compound & symmetry & case & theory & remark & result \\
\hline
ordered W0.5Mo0.5O3 & P4cc & - & PBEsol & - & lattice constant a 5.199 Å; cell parameter along the c axis 7.975 Å \\
PtPd2 & I4/mmm & (001) surface, 11.9 Å film & r²SCAN & - & electron work function 5.0 eV \\
ordered In0.5Al0.5N & P3m1 & (11-20) surface, 6.7 Å film & PBEsol+D3 & doubtful: it includes the strain energy of another functional's geometry & γ_surf 1.8 J/m2 \\
ordered MoTe0.5S1.5 & Cm & - & vdW-DF & - & theoretical electronic band gap 0.7 eV \\
ordered Sn0.125Ge0.125Si0.75C & Cm & - & LAK & - & hole conductivity effective mass (directional harmonic mean) 0.562 m_e \\
L12 Fe3Pt & - & (111) surface, 4.2 Å film & WC & - & net magnetization 2.2 Bohr magnetons per atom \\
ordered In0.5Ga0.5N & - & thin film exposing the (11-20) face, about 8 Å thick (on the ordered crystal's own axes), with As for the outermost In & PBE & - & CBM depth below vacuum 3.9 eV \\
Li4NCl & R-3m & - & revPBE & - & volume 14 Å³/atom \\
ordered W0.5Mo0.5N & P3m1 & (11-20) surface, 7.3 Å film & PBE & - & electron work function 4.1 eV \\
SnO2 & - & (001) film, about 8 Å thick, with Si for the outermost Sn & PBEsol & - & average nearest-neighbor distance ⟨d_NN⟩ 1.813 Å; distance between the outermost atomic planes 6.317 Å; minimum distance d_min from a substitution site to any atom in the rest of the slab 1.657 Å \\
ordered Sc0.5In0.25Al0.25N & R-3m & (11-20) surface, 4.7 Å film & LDA & - & ionization potential 3.9 eV \\
GaAl2PAs2 & Imm2 & (010) surface, 12.0 Å film & HSE06@PBE & - & CBM depth below vacuum 3.9 eV \\